First-principles data

At the r²SCAN level, a Si vacancy with added 3 H near the interface of SiO2 on Si(001) (model 3) (3.4 Å into the Si from interface 1) (remark: one site in one model; shallow levels aren't counted) shows an equilibrium trap charge state with EF at Ev of Si of 0.00 e and a q at EF = E_CBM of Si of -1 e.